First-principles data

tetragonal B$_2$C$_2$La (I4/mcm, no. 140)
functional: DFT-r2SCAN
elastic constant (C11): 422 GPa
elastic constant (C12): 181 GPa
elastic constant (C13): 51.0 GPa
elastic constant (C33): 232 GPa
elastic constant (C44): 86.2 GPa
elastic constant (C66): 184 GPa